## trigonal Ga3InSTe3 in P3m1, trigonal, neutral In-on-S antisite defect, 32-atom cell, from the pure elements
LDA results
remark: doubtful: it includes the strain energy of another functional's geometry
energy of formation: 2.7 eV

## hexagonal PtRu3 in P6_3/mmc, hexagonal, Ag atom occupying a Ru lattice site, 1 in 18
r2SCAN results
ΔE_sub: 1.3 eV

## CoSn, thin film exposing the (10-10) face, about 10 Å thick
PBEsol+SOC results
density of electronic states g(E) within roughly 0.2 eV on either side of the Fermi level: 1.108 states/eV per atom

## monoclinic BiO6ScSr2 in P2_1/c, monoclinic, (010) surface, 5.8 Å film
HSE06 results
ionization energy: 5.9 eV